1. hafnium zirconium titanium selenide HfZrTiSe6 (R3, no. 146), 2D sheet, 2 layers: DFT-LDA work function φ 5.6 eV
2. VAl intermetallic (P4/mmm, no. 123), (110) slab, 11.3 Å film: DFT (PBEsol) work function φ 4.3 eV
3. silver cobalt gallium oxide AgCoGaO3 (Pmn21, no. 31), (100) slab, 8.0 Å film: DFT (PBE) work function φ 4.9 eV
4. MoPBr (P63mc, no. 186), 2D sheet, 2 layers: PBE+D3(BJ) (remark: doubtful) work function φ 3.4 eV
5. MoCrAl intermetallic (I4mm, no. 107), (110) slab, 10.8 Å film: DFT (PBE) (remark: doubtful) work function φ 4.8 eV
6. PdSbTe (P213, no. 198), (001) slab, 10.0 Å film: DFT (PBE) work function φ 4.5 eV
7. rutile MoO2, (001) slab, 5.4 Å film: revPBE work function φ 3.8 eV; vs experimental value: MoO2 (P21/c): work function 5.9 eV (photoemission spectroscopy)
8. bcc Fe, (001) slab, 8.5 Å film: RPBE work function φ 3.2 eV; vs experimental value: work function 4.68 eV (bcc, single crystal, (001) face)